First-principles data

## reaction Rh(acac)(CO)2(g) + 27/2 O3(g) → Rh(s) + 7 CO2(g) + 27/2 O2(g) + 7/2 H2O(g), acac: acetylacetonate
r2SCAN+rVV10//rev-vdW-DF2 results
remark: this method missed its lab check, putting depositions too far uphill
electronic reaction energy: -52.60 eV
reaction free energy with each gas at 1 bar (200 °C): -58.71 eV
reaction free energy with each gas at 1 bar (300 °C): -60.03 eV
reaction free energy with each gas at 1 bar (400 °C): -61.31 eV

## first transition state in the aqueous cleavage of the Ga-N bond of Ga(OH)2(H2O)-NHGa(OH)2(H2O) (a cluster model of GaN) by two HF, 3 further explicit waters, etchant at 1 mol/L, its parts already together, a path on which the metal first binds the new group; at this point: Ga-F forms and H transfer
ωB97M-V/SMD//B3LYP-D4 results
Ga-N Wiberg bond order (bond to the leaving group): 0.52
intrinsic atomic orbital charge on the central Ga: 1.34 e
intrinsic atomic orbital charge on the leaving N: -0.96 e
Ga-F Wiberg bond order (forming bond): 0.15

## amorphous InGaZnO4 of low density (4.75 g/cm³), Ga atom (bonded to 4 O; 3.51 Å from the defect) at interstitial H (charge -1; as H on metal; nearest metals Zn at 1.7 Å, In at 2.1 Å, Zn at 2.9 Å, In at 2.9 Å and Ga at 3.3 Å)
r2SCAN meta-GGA results
remark: not checked against measurements; a learned potential made the glass; usually not the lowest form at this charge; without the cell's charged background, about 0.2 eV higher per unit of positive charge; with the core hole its sign may differ
initial-state Ga 1s binding-energy shift (relative to its element's mean in the defect-free film): -0.69 eV
initial-state Ga 1s binding-energy shift (relative to the same atom without the defect): -0.68 eV

## gas-phase reaction TeMe(OMe) → TeMe + OMe
a collision-limit estimate on CCSD(T)//PBE0-D3(BJ) results
remark: not checked against measurements; spin-orbit coupling is treated only roughly
log10 of an upper bound on the high-pressure rate constant in s⁻¹ (200 °C): -5.9
log10 of an upper bound on the high-pressure rate constant in s⁻¹ (300 °C): -1.8
log10 of an upper bound on the high-pressure rate constant in s⁻¹ (400 °C): 1.1

## pair of neutral S and Sr atoms in vacuum, lowest state found, referenced to the free atoms
scalar-relativistic MP2 results
remark: not checked against measurements
interaction energy (1.1 Å apart): 82.52 eV
interaction energy (1.2 Å apart): 54.17 eV
interaction energy (1.3 Å apart): 35.93 eV
interaction energy (1.4 Å apart): 24.31 eV
interaction energy (1.5 Å apart): 16.43 eV
interaction energy (1.6 Å apart): 10.71 eV

## Mo₃Al [Pm3̄n, No. 223], Ti at the Al position
r2SCAN meta-GGA results
remark: not checked against measurements
formation energy relative to that of Ti's most stable site (extreme Mo-rich limit, where a native defect costs no energy): 0.00 eV
formation energy relative to that of Ti's most stable site (extreme Al-rich limit, where a native defect costs no energy): 2.09 eV
formation energy relative to that of Ti's most stable site (chemical potentials midway between their two extremes): 0.71 eV

## anatase-type TiO₂ doped with 1 Ti-site Gd and 1 O-site F per 8 formula units, space group Cm, lowest-energy configuration sampled, fully relaxed at zero pressure
r2SCAN+rVV10 results
remark: not checked against measurements
effective coordination number of Gd: 5.7
largest displacement of Gd from its ideal site: 0.06 Å
largest displacement of O from its ideal site: 0.48 Å
largest displacement of F from its ideal site: 0.72 Å

## bcc W(110) / D022 Al3Nb(112) junction, listed bottom to top, 12:3 surface-cell match, strain ≤ 1%, close-packed rows parallel
r2SCAN meta-GGA results
remark: an idealized interface
net Bader charge per area of the lower W: -6.2 e/nm²
net Bader charge per area of the upper Al3Nb: 6.2 e/nm²

## porous organosilicate glass (SiCOH) with two methyl groups to three Si (modelled as Si27C18O45H54), reaction Si-O + HCl → Si-Cl + H-O of one molecule with one Si-O bond, at one 1.63 Å bond picked for a low product, with the attacked Si bonded to 3 O and 1 C, and the leaving O to 2 Si at an angle of 151° to the bond
PBE0-D3(BJ) on r2SCAN+rVV10 geometries results
remark: not checked against measurements; the glass is a bond-switching model
energy of the molecule beside the bond before it reacts (relative to the free gas and the empty glass): -0.36 eV

## amorphous Si₃N₄ with 4.3 NH₂ and 4.3 NH per 100 Å² of surface, reaction N-H* + HfCp(NMe2)3 → N-Hf(C5H5)(NMe2)2* + HNMe2 (HfCp(NMe2)3 = (cyclopentadienyl)tris(dimethylamido)hafnium) at a full inhibitor layer of acetic acid (bound by AcOH + NH2* → C2H3O2* + NH3; 4.3 per nm²), surface cell area 1.16 nm²
rev-vdW-DF2//r2SCAN+rVV10 results
remark: not checked against measurements; its edge-sharing tetrahedra may be unusually reactive; one patch of a glass that a learned potential made; the slab has a lower form
reaction energy (from the separated reactants to the separated products): 0.57 eV

## pair of neutral P and I atoms in vacuum, energies in the center-of-mass system, classical scattering by the repulsive branch of the lowest state identified
scalar-relativistic LDA results
remark: not checked against measurements
momentum-transfer cross section (at 100 eV): 4.46 Å²
momentum-transfer cross section (at 300 eV): 2.60 Å²
momentum-transfer cross section (at 1000 eV): 1.31 Å²
momentum-transfer cross section (at 3000 eV): 0.624 Å²

## 4H-SiC, Co interstitial, N↑ − N↓ equivalent to 1 μB at q = 0 and 0 μB at q = -1
HSE06 hybrid DFT results
remark: one charge is never the lowest (negative U); from an extrapolated curve; such barriers missed their lab check, and real ones can be far lower
classical capture barrier from the configuration-coordinate curves (hole capture at charge -1): 2.27 eV

## aqueous conversion of [In(C6H4O2)2(H2O)2]⁻ (octahedral, singlet, ligand bound by 4 phenolic O) to [In(C6H4O2)(C6H5O2)(OH)(H2O)2]⁻ (octahedral, singlet, ligand bound by 3 phenolic O, protonated at phenolic O), balanced by liquid water; ligand, in any protonation state: catecholate
ωB97M-V/SMD//B3LYP-D4 with no outer waters results
remark: not checked against measurements
standard Gibbs energy change at 25 °C: 20.5 kJ/mol

## Si in fcc Ir (at the Σ3 (112)[11̄0] STGB), substitutional at Ir site, 2.76 solute atoms/nm²
PBEsol+SOC + Landauer transport results
remark: the same calculation in r2SCAN missed its lab check on pure metals' clean boundaries; may not be converged
specific resistance added to the clean boundary's: 0.113 fΩ m²
specific resistance: 0.714 fΩ m²
mean electron reflection probability: 57.6 %
Landauer conductance per area: 0.8064 ×10¹⁵ S/m²

## amorphous Ga2O3, O atom (bonded to 4 Ga; 3.65 Å from the defect) at an O vacancy (charge +2; the missing O was bonded to 3 Ga; nearest metals Ga at 2.1 Å, Ga at 2.4 Å, Ga at 3.0 Å, Ga at 3.2 Å and Ga at 3.5 Å)
LAK on r2SCAN geometries results
remark: such values missed their lab check; a learned potential made the glass; the structure isn't a minimum in HSE06; includes a lasting rearrangement of the glass
quadrupole coupling C_Q of ¹⁷O: 1.91 MHz

## orthorhombic Pca2₁ HfO₂, (011)-oriented film, -1% biaxial strain
r2SCAN meta-GGA results
remark: not checked against measurements
mean static permittivity (at fixed strain): 20.9
static permittivity normal to the film (at fixed strain): 22.5
mean optical permittivity: 4.72
static permittivity along the long axis a (at fixed strain): 18.5
static permittivity along b (at fixed strain): 23.1
static permittivity along the polar axis c (at fixed strain): 21.1

## amorphous Zr2Al2O7, reaction Al-O + HF → Al-F + H-O of one molecule with one Al-O bond, at one 1.74 Å bond picked for a low transition state, with the attacked Al bonded to 4 O, and the leaving O to 2 Al and 1 Zr at angles of 115° and 129° to the bond
r2SCAN+rVV10 results
remark: a learned potential made the glass; other bonds change too; the molecule splits at another bond first; the attacked bond doesn't fully break
zero-point correction to the reaction energy (from the free gas and the empty glass): 0.12 eV

## gaseous Si(NCO)⁻, triplet, anion of: (isocyanato)silicon
ωB97X-D3(BJ) results
zero-point energy: 0.347 eV
lowest harmonic wavenumber: 98 cm-1
highest harmonic wavenumber: 2339 cm-1

## La3Pd4Ge4 [Immm], r2SCAN structure, axes a < b < c
LAK + Boltzmann transport with a constant mean free path results
remark: the same calculation in r2SCAN missed its lab check; so anisotropic that a polycrystal's value can lie far from the mean
apparent carrier density from the size of the mean Hall coefficient at 295 K: 2.93 ×10²² cm⁻³
Hall mobility at 295 K per nm of mean free path: 1.16 cm²/(V s)

## EtOH adsorbed on bare β-Mo2N(001), molecular adsorption, coverage 0.69 nm⁻²
r2SCAN+rVV10 results
remark: the surface is metastable, as it has a lower form
shortest bond from adsorbate O to surface Mo: 2.27 Å
largest change in C-O bond length on adsorption: 0.028 Å

## H-terminated Si₀.₅Ge₀.₅(100)-(2×1) with one H per dimer atom, etch step (*GeH)(*Si)2SiF + HF(g) + H2O(g) → (*GeH)(*Si)SiF2 + *SiH + H2O(g) (HF breaking the Si-Si back bond, with H2O as the proton's relay), scission of the 2.36 Å bond at the Si center initially coordinated by one F (1.62 Å), two Si (2.35, 2.36 Å) and one Ge (2.46 Å), 1.22 nm² cell
HSE06-D3(BJ)//r2SCAN+rVV10 results
remark: its k-points omit Γ, so the gap may be too wide; one random arrangement of the alloy
lowest unoccupied level of the slab (after the step, with any gaseous product gone, relative to vacuum): -3.46 eV

## bare Ag(111), ordered monolayer of the phosphonic acid C12H27O3P (R-PO(OH)2 → RPO3H* + ½ H2, R = dodecyl)
rev-vdW-DF2 results
remark: this kind of calculation missed its lab check
packing density with the lowest energy per molecule (out of 3.47, 3.97 and 4.63): 3.97 molecules/nm²

## gas-phase ion-pair dissociation e⁻ + FeI₂(CO)₃ → FeI(CO)₃⁺ + I⁻ + e⁻
ωB97M-V//ωB97X-D3(BJ) results
remark: not checked against measurements; a ground state's spin is unsure
thermochemical threshold energy at 0 K: 6.22 eV

## pair of neutral C and Mn atoms in vacuum, energies in the center-of-mass system, classical scattering by the repulsive branch of the lowest state identified
scalar-relativistic r2SCAN results
remark: not checked against measurements
momentum-transfer cross section (at 100 eV): 1.81 Å²
momentum-transfer cross section (at 300 eV): 1.06 Å²
momentum-transfer cross section (at 1000 eV): 0.486 Å²
momentum-transfer cross section (at 3000 eV): 0.197 Å²

## the gas-phase dissociative ionization e⁻ + OsF5 → OsF4 + F⁺ + 2 e⁻
ωB97M-V//ωB97X-D3(BJ) results
remark: not checked against measurements; a ground state's spin is unsure
thermochemical threshold energy at 0 K: 20.54 eV

## cadmoselite (CdSe), P at the Se position
HSE06 hybrid DFT results
remark: a charge may not be stable; a lower state may be missing; a further charge may be stable; not checked against measurements
highest stable charge: 3 e

## gaseous La(dmae)3, dmae: 2-dimethylaminoethoxo
PBE0-D3(BJ) results
shortest La-O distance (centre to ligand): 2.248 Å
longest La-O distance (centre to ligand): 2.261 Å
shortest La-N distance (centre to ligand): 2.710 Å
longest La-N distance (centre to ligand): 2.829 Å
intrinsic atomic orbital charge on the central La: 1.19 e
Bader charge on the central La: 2.16 e

## Si(111) with one H on each top Si atom, etch step (*Si)3SiH + H2O(g) + NH3(g) → (*Si)3Si(OH) + H2(g) + NH3(g) (H2O replacing H, with NH3 as the proton's relay), 1.15 nm² supercell
rev-vdW-DF2//r2SCAN+rVV10 results
remark: not checked against measurements
co-adsorption energy of both molecules before reaction (negative if bound): -0.51 eV
reaction energy (from the separated reactants to the separated products): -0.59 eV
reaction energy (from the separated reactants to the adsorbed products, before desorption): -0.82 eV
desorption energy of both gaseous products: 0.23 eV

## SiCl₂(CH₃)₂(a) → SiCl(CH₃)₂(a) + Cl(a) on the Ru(0001) facet
rev-vdW-DF2 results
remark: not checked against measurements
reaction energy (each species adsorbed separately): -1.70 eV

## Al [Fm3̄m, No. 225], substitutional P
GGA-PBEsol results
remark: this method missed its lab check
isotropic principal value of the elastic dipole (positive if it expands the crystal): -1.3 eV

## amorphous sp²-bonded BN, reaction B-N + HF → B-F + H-N of one molecule with one B-N bond, at one 1.46 Å bond picked as typical, with the attacked B bonded to 3 N, and the leaving N to 3 B at angles of 121° and 129° to the bond
transition-state theory on r2SCAN+rVV10 results
remark: not checked against measurements; the glass is a bond-switching model; may be several orders of magnitude too high; no tunnelling or back reaction
log10 of the rate constant in s⁻¹ (once the molecule is beside the bond, 25 °C): -6.5
log10 of the rate per bond in s⁻¹ (in equilibrium with the gas at 1 bar, 25 °C): -6.5

## wurtzite GaN with Sc on 50% of the cation sites, with the dopants filling adjacent basal planes in turn, stress-free, Ga24Sc24N48 cell
r2SCAN+rVV10 results
mean Born effective charge of Sc (perpendicular to c): 3.16 e
mean Born effective charge of Sc (along c): 3.16 e
mean Born effective charge of Ga (perpendicular to c): 2.75 e
mean Born effective charge of Ga (along c): 2.85 e
mean Born effective charge of N (perpendicular to c): -2.95 e
mean Born effective charge of N (along c): -3.00 e